{"compound": "CuTi11O24", "space_group": "Immm", "method": "r2SCAN+U", "atomic volume [A^3/atom]": 10.4}
{"compound": "GeSi", "space_group": "R-3m, No. 166", "method": "DD-RSH-CAM with spin-orbit coupling", "calculated difference between the lowest direct and fundamental band gaps (E_dir − E_g) in DD-RSH-CAM [eV]": 0.46}
{"compound": "TlLa11Nb4O28", "space_group": "Pm, No. 6", "method": "HSE06", "enthalpy of formation [eV/atom]": -3.23}
{"compound": "GaAl3O6", "space_group": "R3", "system": "interstitial Cl", "method": "r2SCAN, against HSE06's band edges", "donor transition level below the conduction band minimum [eV]": 3.39, "E_A − E_V [eV]": 3.44, "deepest defect level measured from the nearest band edge [eV]": 3.39}
{"compound": "LiRh6In5", "space_group": "C2/m, No. 12", "method": "PBEsol", "net magnetization [Bohr magnetons per atom]": 0.00}
{"compound": "RbBi2", "space_group": "Fd-3m, No. 227", "method": "r2SCAN+rVV10", "atomic volume [A^3/atom]": 36.3}
{"compound": "MgIrO4", "space_group": "P2_1/c, No. 14", "system": "(10-1) facet", "method": "r²SCAN", "work function φ [eV]": 6.26}
{"compound": "BiIn2O3F3", "space_group": "P2_1/c, No. 14", "method": "G0W0 with spin-orbit coupling", "calculated band-gap energy [eV]": 3.98}
{"compound": "Mn2Si4O11", "space_group": "P-1, No. 2", "method": "r2SCAN+U+rVV10", "atomic volume [A^3/atom]": 13.6}
{"compound": "Ta2Co3Al", "space_group": "P6_3/mmc, No. 194", "system": "(11-20) facet", "method": "r²SCAN", "specific surface energy [J m⁻²]": 2.68}
{"compound": "Ba4Cu3O6Se", "space_group": "Im-3m, No. 229", "system": "ion: O, by: vacancy, directions: 3", "method": "a search for hops corrected in HSE06 (with a learned potential, which alone relaxed some or all structures)", "HSE06 hybrid-functional 3D percolation barrier for oxygen vacancy hopping [eV]": 0.53}
{"compound": "AgMgCdAlTe4", "space_group": "I-4, No. 82", "system": "(102) facet", "method": "r2SCAN+rVV10", "specific surface energy [J m⁻²]": 0.44}
{"compound": "Pt4Si7", "space_group": "P6_3/mmc, No. 194", "method": "r²SCAN", "net magnetization [Bohr magnetons per atom]": 0.00}
{"compound": "Ag2CuAsS4", "space_group": "I-4", "method": "r²SCAN", "net magnetization [Bohr magnetons per atom]": 0.00}
{"compound": "CaY14HfON15", "space_group": "P4/mmm, No. 123", "method": "r2SCAN+rVV10", "modulus of rigidity [GPa]": 129, "elastic modulus [GPa]": 310}
{"compound": "Ni7Ga", "space_group": "Fm-3m, No. 225", "method": "r²SCAN", "largest local moment [Bohr magnetons]": 0.87, "magnetization [T]": 0.54, "unsigned degree of spin polarisation at E_F [%]": 65, "lowest energy among non-FM spin configurations, referenced to FM [meV per magnetic atom]": 38}
{"compound": "Ba4Ti4Ge5O22", "space_group": "C2/m", "method": "HSE06", "calculated minimum direct energy gap [eV]": 4.07, "bandgap calculated with spin–orbit coupling (SOC) [eV]": 4.03, "ρ_calc [g/cm^3]": 5.18, "formation energy with respect to competing phases [meV per atom]": 33}
{"compound": "MgRh4ZnTe2", "space_group": "P4mm, No. 99", "method": "r²SCAN", "net magnetization [Bohr magnetons per atom]": 0.00}
{"compound": "TaIr7", "space_group": "P-6m2", "method": "r²SCAN", "ρ_calc [g/cm^3]": 21.78, "formation energy with respect to competing phases [meV per atom]": 67, "cohesive energy [eV/atom]": 7.54, "N(E_F) [per eV per atom]": 0.77}
{"compound": "KBiO(SO4)", "space_group": "P-1, No. 2", "method": "HSE06", "calculated band-gap energy [eV]": 4.95}
{"compound": "In7AlS8", "space_group": "Pm, No. 6", "system": "(001) facet", "method": "r2SCAN+rVV10", "specific surface energy [J m⁻²]": 0.79}
{"compound": "AgIrS2", "space_group": "R-3m, No. 166", "method": "HSE06", "calculated minimum direct energy gap [eV]": 2.19, "bandgap calculated with spin–orbit coupling (SOC) [eV]": 1.87, "ρ_calc [g/cm^3]": 7.70, "formation energy with respect to competing phases [meV per atom]": -55}
{"compound": "CdZn3Be4Se8", "space_group": "Pm", "method": "r²SCAN", "ρ_calc [g/cm^3]": 4.95, "cohesive energy [eV/atom]": 3.40}
{"compound": "Si4TeSe7", "space_group": "P2, No. 3", "method": "HSE06", "calculated band-gap energy [eV]": 2.90}
{"compound": "ZnZr2N3", "space_group": "R3m", "method": "r²SCAN", "atomic volume [A^3/atom]": 12.2}
{"compound": "MgAs2O6", "space_group": "P-31m, No. 162", "system": "(10-12) facet", "method": "r²SCAN", "VBM depth below vacuum [eV]": 7.72}
{"compound": "YSbTe", "space_group": "P4/nmm, No. 129", "method": "r²SCAN", "B_0 [GPa]": 64}
{"compound": "Hf3O", "space_group": "Cmmm", "system": "(010) surface", "method": "r²SCAN", "work function φ [eV]": 3.87}
{"compound": "RhSn10Ge4SbO32", "space_group": "F222, No. 22", "method": "HSE06", "ρ_calc [g/cm^3]": 6.83}
{"compound": "IrPtZn2", "space_group": "P4/mmm, No. 123", "method": "revTPSS", "net magnetization [Bohr magnetons per atom]": 0.00}
{"compound": "MnZn15Ge16As24P8", "space_group": "P1, No. 1", "method": "HSEsol", "atomic volume [A^3/atom]": 21.6}
{"compound": "Y2Te2Se", "space_group": "R-3m", "method": "optB86b-vdW", "ρ_calc [g/cm^3]": 5.43, "formation energy with respect to competing phases [meV per atom]": 89}